Simulation summary

Crystal  Space group  Theory  Formation enthalpy [eV per atom]
AlBiS3  Ama2, no. 40  r2SCAN+rVV10  -0.81
PdAgZn2  Fm-3m  r²SCAN  -0.30